{"compound": "FeNbVO6", "space_group": "P1", "method": "PBEsol", "remark": "without LO-TO splitting", "top optical phonon [cm⁻¹]": 783}